Computed values

Ni2AgAl (Fm-3m) was studied in DFT (LDA) (remark: without LO-TO splitting), where its highest phonon wavenumber at q = 0 (without LO–TO splitting) equals 283 cm⁻¹. Within SevenNet-l3i5 (machine-learned potential), Cr3NiAs4 (P-3m1) (remark: without LO-TO splitting) is found to have a highest phonon wavenumber at q = 0 (without LO–TO splitting) of 244 cm⁻¹.